Calculated properties

When S on Si's site near the interface of SiO2 on Si(001) (4.0 Å into the Si from interface 1) is calculated with DFT (r2SCAN) (remark: one site in one model; shallow levels aren't counted), the stable charge state q for EF = EV (Si) is 1 e and the equilibrium defect charge for the Fermi level at EC of Si is 0.00 e.
We ran r²SCAN+rVV10 on a near-interface Ge dangling-bond defect backed by one Ge and two Si at SiO2 on relaxed Si0.5Ge0.5(001) (0.5 Å into the Si0.5Ge0.5 from interface 2, total charge 0, reaction: Ge-H + HF → Ge-F + H2) (remark: one path at one site in one model; not checked against measurements) and found that its ΔEIS relative to a lone neutral passivated DB and HF gas is -0.18 eV, its E(TS) w.r.t. isolated passivated site (q = 0) + gas-phase HF is 1.27 eV and its ΔE(∞), reactants and products each at infinite separation is -0.36 eV.
We ran DFT-PBEsol on diffusion of the interstitial B along the (112)[1-10] symmetric tilt grain boundary in C11b MoSi2 (remark: not checked against measurements; a path might leave an antisite behind) and found that its migration energy along [1-10] is 2.64 eV, its migration energy along [11-1] is 1.82 eV, its lowest activation energy for migration along the boundary minus that in the bulk is -0.12 eV and its migration barrier in the easiest direction minus the bulk's, plus the segregation energy is -1.61 eV.
We ran hybrid DFT (HSE06) on C on Se's site in MgZn7Se8 [F-43m] (an ordered alloy, on the 16e site with 3 Zn + 1 Mg neighbours at a mean 2.47 Å) and found that its zero-phonon energy for hole capture at a centre of charge -2 is 1.84 eV, its relaxation energy E_rel (hole capture, initial charge -2) is 0.48 eV, its average phonon energy for hole capture in charge state -2 is 38 meV, its lower limit of the Huang-Rhys parameter for hole capture at q = -2 is 12.5, its classical nonradiative hole-trapping barrier (defect charge -2 before capture) is 0.98 eV and its emission peak energy for radiative hole capture in charge state -2 is 1.36 eV.
When scission of surface-bound RhH(CO)4 into surface-bound RhH(CO)3 and CO on Rh(111) is calculated with harmonic transition-state theory on optB88-vdW//rev-vdW-DF2 (remark: the same calculation in rev-vdW-DF2 missed its lab check on barriers; a ligand is bound by another atom than usual; the barrier may be far too high, as the path may not begin at the reactant's lowest pose; it probably has a faster way to split), the log10 of the reverse rate constant in s⁻¹ at 300 °C, per site at unit coverages is 1.2.
When BAs (F-43m) with Se on 3.12% of the As sites (1.1×10²¹ cm⁻³) (periodic array of neutral dopants, at the undoped r2SCAN lattice, no spin-orbit coupling) is calculated with HSE06 on r²SCAN geometries (remark: not checked against measurements), the Fermi energy measured from the bottom of the conduction band is 0.289 eV.
When the removal of one surface atom as GaF3(g) on GaN(0001), with three F for every four top Ga atoms, after replacing 3.8 N per nm² by 3 F each (1.05 nm² supercell) is calculated with HSE06//r²SCAN+rVV10 (remark: not checked against measurements; a rebuilt layer, which a real surface needn't reach; an upper bound; the polar slab has an unscreened field), the energy cost of removal at the easiest site found, with any ligands abstracted from the surface is 2.20 eV.
We ran r²SCAN+rVV10 on a surface Cu atom (bonded to 9 Cu, and to O of the adsorbate; 0.1 Å above the adsorbate-free surface's top heavy atom) beside intact adsorbed tBuOH on adsorbate-free Cu(111) (θ = 1.14 nm⁻²) and found that its min. Cu-Cu bond distance is 2.53 Å, its Cu-Cu bond length (max) is 2.56 Å and its d(Cu–O_ads) is 2.16 Å.